Simulation summary

formula	space group	method	lowest ω_opt(Γ) (< 0 if imaginary) [cm⁻¹]
ScTiMn4	F-43m	DFT (PBEsol)	171.6